Calculated properties

formula & space group & case & theory & remark & result \\
\hline
Cl at a subsurface interstitial site of Si-terminated NbSi2(10-12) & - & areal chlorine concentration 1.0 nm⁻², lowest-energy configuration with the atom 2.15–4.3 Å below the surface & RPBE on rescaled rev-vdW-DF2 geometries & the same calculation in rev-vdW-DF2 missed its lab check on pure metals; metastable, as a structure with a displaced host atom lies over 1 eV lower; reference state: a host atom moved far off its site & relative energy vs. surface Cl 7.45 eV \\
alpha-alumina & R-3c & (Hf_{Al}–H_{i}) defect complex, charge +1, spin 1/2, about C1 symmetry, nucleus: Hf with 1 H at 1.92 Å and 6 O at 1.99 to 2.11 Å, part of the defect, 1.92 Å from the atom with the most spin & r²SCAN on HSE06 geometries & this charge is never the stable one & site spin magnetisation (Voronoi-cell integration) 0.076 electrons \\